First-principles data

Compound; Symmetry; System; Functional; Remark; Result
monoclinic Ir-Rh-Co compound Ir8Rh2Co(001) surface; C2/m, no. 12; 11.6 Å thick film; HISS; doubtful: it includes the strain energy of another functional's geometry; specific surface energy 3.0 J m⁻²
HfGeO4; C2/c; B substituting for Ge, 1 in 4; HSE06; -; "calculated largest spacing between adjacent energy levels near the Fermi level 4.796 eV; calculated energy of the lowest unoccupied state relative to the highest occupied state 0.289 eV; net spin magnetization integrated over the cell 1 μ_B; maximum atom-resolved spin moment 0.218 μ_B"
tetragonal gallium aluminum antimonide (Ga5Al2Sb7); I-4m2, no. 119; Sn_Sb (site 4 of 4), 7.14% Sn substitution; r2SCAN; doubtful; "net spin magnetization integrated over the cell 0.407 μ_B; maximum atom-resolved spin moment 0.066 μ_B"
rhombohedral Fe-Co-Ni compound FeCo3Ni4(11-20) surface; R3m, no. 160; 4.9 Å thick film; PBEsol; -; "electronic density of states near the Fermi level (within about 0.2 eV) 1.303 states/eV per atom; spin polarization near the Fermi level -74.23 %; maximum atom-resolved spin moment 2.953 μ_B"